Simulation summary

Q: What does DFT (r2SCAN) give for a primary knock-on gallium atom in gallium(III) nitride [P6_3mc] (wurtzite, PKA coordinated by 4 N, 192-atom box at 0 K, initial velocity along [0.78 0.11 -0.89 -1], 52° from the closest bond, line of flight 1.1 Å from the Ga atom 4.4 Å in front, single 29.7 eV event) (remark: not checked against measurements)?
A: The stored defect energy after relaxation is 11.37 eV.

Task: estimate the RPBE on r2SCAN geometries result for a primary knock-on fluorine atom in aluminum trifluoride (α-AlF3 lattice, atom bound to 2 Al, 176-atom simulation cell, 0 K, knock-on along [0.7 0.3 -1 0.95], 28° from the nearest bond direction, trajectory line passing 0.8 Å from the F atom 5.0 Å in front, single simulation with 42.8 eV given to the recoil) (remark: not checked against measurements).
Answer: stored defect energy after relaxation 5.68 eV